Calculations on trigonal Sn2NiPd (P-3m1, #164) with GGA-PBE yield a DOS near E_F (about ±0.2 eV) of 0.526 states/eV per atom and an average electron speed at the Fermi level of 7.081 10⁵ m/s.

Calculations on a two-dimensional (2D) nanosheet of SnGeS2TeSe with GGA-PBE (remark: doubtful) yield a DOS near E_F (about ±0.2 eV) of 0.212 states/eV per atom.

With GGA-PBEsol, we obtain for tetragonal InAu (P4/mmm, #123) (started as Cmmm) (remark: doubtful) a DOS near E_F (about ±0.2 eV) of 0.260 states/eV per atom and an average electron speed at the Fermi level of 12.61 10⁵ m/s.

Calculations on tetragonal TaBiBa2O6 (P4/mmm, #123) (on the lattice of Pb2BiTaO6) with LAK (remark: doubtful) yield a DOS near E_F (about ±0.2 eV) of 0.096 states/eV per atom.

Calculations on Ga-III (I4/mmm, #139) with r²SCAN yield a DOS near E_F (about ±0.2 eV) of 0.360 states/eV per atom, an average electron speed at the Fermi level of 16.97 10⁵ m/s, an elastic tensor component C11 of 63.17 GPa, an elastic tensor component C12 of 51.04 GPa, an elastic tensor component C13 of 61.01 GPa and an elastic tensor component C33 of 53.10 GPa.

Calculations on NaAu2 (Fd-3m) with GGA-PBEsol yield a DOS near E_F (about ±0.2 eV) of 0.227 states/eV per atom.

With r²SCAN, we obtain for rhombohedral NbVCP (R3m, #160) a DOS near E_F (about ±0.2 eV) of 0.569 states/eV per atom and an average electron speed at the Fermi level of 3.493 10⁵ m/s.

Calculations on tetragonal InAuPdZr (P4mm, #99) (on the lattice of ZrNiAuIn) with LDA yield a DOS near E_F (about ±0.2 eV) of 0.549 states/eV per atom and an average electron speed at the Fermi level of 4.562 10⁵ m/s.

With GGA-PBEsol, we obtain for cubic ordered Si0.5Sn0.5 (Fm-3m, #225) a DOS near E_F (about ±0.2 eV) of 0.518 states/eV per atom, an average electron speed at the Fermi level of 12.91 10⁵ m/s and a ΔE (vs. P3m1 phase) of 111.1 meV per atom.

With WC, we obtain for Ca2LaCP (P4mm) a DOS near E_F (about ±0.2 eV) of 0.090 states/eV per atom.

With GGA-PBEsol, we obtain for trigonal W3Ta2C2N3 (P3m1, #156) (+0.5% biaxial strain in the (0001) plane) a DOS near E_F (about ±0.2 eV) of 0.172 states/eV per atom, an E_strain of 1.278 meV per atom and an average in-plane stress (tensile positive) of 4.165 GPa.

Calculations on rhombohedral AgHP2O6 (R32, #155) with PBE+D3(BJ) (remark: doubtful) yield a DOS near E_F (about ±0.2 eV) of 0.118 states/eV per atom.